Simulation summary

Compound; Case; Theory; Remark; Result
clean (0001) surface of ruthenium; "surface Ru atom (bonded to 9 Ru, and to S of the adsorbate; level with the adsorbate-free surface's top heavy atom) beside reacted H2S (split into S (on Ru) and 2 × H (on Ru)), 0.99 nm⁻² coverage"; r²SCAN+rVV10; other products may be lower; "shortest bond length Ru-Ru 2.59 Å; longest bond length Ru-Ru 2.79 Å; bond length Ru-S (to the adsorbate) 2.29 Å"
an extra Mo atom in organosilicate glass (SiCOH) with one methyl group to each Si; charge +2, Fermi level at mid-gap, mean over cells' lowest sites; PBEsol on r²SCAN geometries; "not checked against measurements; the glass is a bond-switching model"; "solution energy (against bulk Mo) 6.82 eV; solution energy (against a free Mo atom) -0.30 eV"